First-principles data

O interstitial near SiO2 on both polar faces of Al0.25Ga0.75N (5.7 Å into the amorphous SiO2 from interface 2, the N face, (000-1), of Al0.25Ga0.75N against SiO2, bonded to 1 O + 1 Si at charge +1, bonded to 1 Ga + 1 Si at charge -2) was studied in HSE06 hybrid DFT (remark: one site in one model; includes a wider rearrangement of the stack; the defect moves or rebonds away from this site; not converged with the cell's size; its depth differs with its charge; this method missed its lab check), where its transition level above valence band of Al0.25Ga0.75N (0/-2) equals 2.42 eV, its transition level below conduction band of Al0.25Ga0.75N (0/-2) equals 1.30 eV, its transition level above valence band of amorphous SiO2 (0/-2) equals 3.25 eV and its transition level below conduction band of amorphous SiO2 (0/-2) equals 4.22 eV. Within r2SCAN meta-GGA, near-interface O vacancy in Al2O3/Al0.25Ga0.75N(0001) (3.1 Å into the amorphous Al2O3 from interface 1, the Ga face, (0001), of Al0.25Ga0.75N against Al2O3, at a site bonded to 3 Al) (remark: one site in one model; not converged with the cell's size; a lower structure may be missing; the same calculation in HSE06 missed its lab check) is found to have a transition level above valence band of Al0.25Ga0.75N (+2/0) of 2.47 eV. Within HSE06 hybrid DFT, a Ga-site vacancy with H added, near the interface of Si3N4 on the polar faces of Al0.25Ga0.75N (3.2 Å into the Al0.25Ga0.75N from interface 1, the metal face, (0001), of Al0.25Ga0.75N against Si3N4) (remark: one site in one model; a metastable level; the defect moves or rebonds away from this site; includes a wider rearrangement of the stack; a broken-symmetry spin state; this method missed its lab check) is found to have a transition level above valence band of Al0.25Ga0.75N (+2/+1) of 0.64 eV. an Al vacancy near the pseudomorphic Al0.25Ga0.75N/GaN(0001) interface (1.0 Å into the Al0.25Ga0.75N from interface 2, the N face, (000-1), of GaN against Al0.25Ga0.75N, at a site bonded to 4 N) was studied in HSE06 hybrid DFT (remark: one site in one model; the defect moves or rebonds away from this site; this method missed its lab check), where its transition level above valence band of Al0.25Ga0.75N (+3/0) equals 1.07 eV and its transition level below conduction band of Al0.25Ga0.75N (+3/0) equals 2.64 eV.